First-principles data

Task: estimate the DFT-r2SCAN result for In2O3 in #60 (+1.2% [001]/[010] shear strain) (remark: doubtful).
Answer: reciprocal of the direction-averaged inverse hole effective mass 2.318 m_e

Q: What does GLLB-SC give for BeTe in #216 (under uniaxial strain of +2.4% in the [110] direction, other dimensions fixed)?
A: The reciprocal of the direction-averaged inverse hole effective mass is 0.307 m_e.

Q: What does DFT-PBEsol give for RbCN in #160 (constrained to the KCN lattice)?
A: The reciprocal of the direction-averaged inverse hole effective mass is 1.980 m_e.

Task: estimate the r2SCAN+D3(BJ) result for ScSiSe3 in P-31m.
Answer: reciprocal of the direction-averaged inverse hole effective mass 1.538 m_e, G_H 19.82 GPa, aggregate Young's modulus Y (VRH) 49.13 GPa, elastic constant C11 107.3 GPa and elastic constant C12 25.11 GPa

Q: What does r2SCAN+rVV10 give for C6Cl4O2 in #14 (remark: doubtful)?
A: The reciprocal of the direction-averaged inverse hole effective mass is 2.455 m_e.

Task: estimate the BEEF-vdW result for Cu2ZnCdGa2S6 in #1 (-1.2% equibiaxial strain in (001)).
Answer: reciprocal of the direction-averaged inverse hole effective mass 0.460 m_e

Q: What does SCAN give for Cd2Al3GaSe8 in #5?
A: The reciprocal of the direction-averaged inverse hole effective mass is 0.482 m_e.

Task: estimate the rVV10 result for C10H22 in P-1 (at 1.5 GPa) (remark: doubtful).
Answer: reciprocal of the direction-averaged inverse hole effective mass 2.100 m_e

Task: estimate the DFT (LDA) result for Ruddlesden-Popper Sr2TiO4 in I4/mmm (+1.5% biaxial strain in the (001) plane, other dimensions held).
Answer: reciprocal of the direction-averaged inverse hole effective mass 1.503 m_e

Task: estimate the HLE16 result for BN in #187 (uniaxial [1-100] strain of +3%) (remark: doubtful).
Answer: reciprocal of the direction-averaged inverse hole effective mass 1.849 m_e

Q: What does DFT-r2SCAN give for Mg2Hg2ZnSe5 in #160?
A: The reciprocal of the direction-averaged inverse hole effective mass is 0.195 m_e.

Q: What does DFT (LDA) give for Si2HCl5 in #14 (uniaxial [001] strain of +1.2%)?
A: The reciprocal of the direction-averaged inverse hole effective mass is 3.294 m_e.

Q: What does DFT-PBEsol give for GaAl4PAs4 in R3m (+3.38% shear strain between [1-100] and [11-20])?
A: The reciprocal of the direction-averaged inverse hole effective mass is 0.212 m_e, the strain energy E_s is 3.620 meV atom⁻¹ and the shear component of the stress tensor is 1.530 GPa.

Task: estimate the DFT (LDA) result for WMoAs2Br2 in #156.
Answer: reciprocal of the direction-averaged inverse hole effective mass 1.594 m_e

Q: What does DFT-PBEsol give for CsMg3CdP3 in #25?
A: The reciprocal of the direction-averaged inverse hole effective mass is 1.375 m_e, the G_H is 20.77 GPa, the aggregate Young's modulus Y (VRH) is 51.30 GPa, the Hill-averaged Poisson ratio is 0.235 and the v_L (polycrystal) is 4.161 km/s.

Q: What does DFT-PBEsol give for Ag2SiSe3 in #9?
A: The reciprocal of the direction-averaged inverse hole effective mass is 0.211 m_e.

Task: estimate the DFT-r2SCAN result for MgLaLuO4 in #39 (remark: doubtful).
Answer: reciprocal of the direction-averaged inverse hole effective mass 1.855 m_e

Task: estimate the DFT-r2SCAN result for RbKS in #62.
Answer: reciprocal of the direction-averaged inverse hole effective mass 1.793 m_e, G_H 10.05 GPa, aggregate Young's modulus Y (VRH) 25.89 GPa, Hill-averaged Poisson ratio 0.289 and v_L (polycrystal) 3.562 km/s

Task: estimate the DFT-r2SCAN result for Sc2O3 in #61 (under biaxial strain of +3.6% in the (100) plane, other dimensions fixed) (remark: doubtful).
Answer: reciprocal of the direction-averaged inverse hole effective mass 1.608 m_e

Task: estimate the DFT-r2SCAN result for 2H-YCuO2 in #194 (-1.5% equibiaxial strain in (0001)) (remark: doubtful).
Answer: reciprocal of the direction-averaged inverse hole effective mass 4.639 m_e

Task: estimate the GAM result for CuPS3 in #136 (P = 4 GPa).
Answer: reciprocal of the direction-averaged inverse hole effective mass 1.533 m_e

Task: estimate the DFT-PBEsol result for Mg3Zn3S5Se in P1.
Answer: reciprocal of the direction-averaged inverse hole effective mass 0.511 m_e

Task: estimate the DFT-PBEsol result for MgAlInSiO6 in #146.
Answer: reciprocal of the direction-averaged inverse hole effective mass 2.035 m_e

Task: estimate the DFT-r2SCAN result for Mg3ZnSeS2Te in Fmm2.
Answer: reciprocal of the direction-averaged inverse hole effective mass 0.653 m_e and E_rel (reference: Pmm2 ordering, 57% unlike pairs) -10.43 meV atom⁻¹

Q: What does optB88-vdW give for AuIF6 in #225?
A: The reciprocal of the direction-averaged inverse hole effective mass is 0.418 m_e and the energy relative to the Immm phase is 0.090 meV atom⁻¹.

Task: estimate the AK13 result for Zn2Sb2O7 in #12 (uniaxial [001] strain of +2.4%).
Answer: reciprocal of the direction-averaged inverse hole effective mass 3.437 m_e

Task: estimate the DFT (LDA) result for C18H4F4N4S4 in #2 (P = 3 GPa).
Answer: reciprocal of the direction-averaged inverse hole effective mass 1.430 m_e

Task: estimate the DFT-PBEsol result for Mg2TiGeO6 in #12.
Answer: reciprocal of the direction-averaged inverse hole effective mass 0.974 m_e

Q: What does DFT (LDA) give for C52H46O4 in #2?
A: The reciprocal of the direction-averaged inverse hole effective mass is 2.554 m_e.

Q: What does PBEsol+D3(BJ) give for InS in #58?
A: The reciprocal of the direction-averaged inverse hole effective mass is 0.650 m_e.

Q: What does WC give for SrPdSb2O6 in #146?
A: The reciprocal of the direction-averaged inverse hole effective mass is 4.817 m_e.

Task: estimate the vdW-DF-cx result for CH3Cl3Sn in #62 (P = 1 GPa) (remark: doubtful).
Answer: reciprocal of the direction-averaged inverse hole effective mass 1.394 m_e